First-principles data

Formula; Symmetry; Theory; Mean atoms-in-molecules (AIM) charge on Tl [e]; Mean atoms-in-molecules (AIM) charge on V [e]; Mean atoms-in-molecules (AIM) charge on F [e]
Tl3VF6; No. 166; r²SCAN+U; 0.88; 2.11; -0.79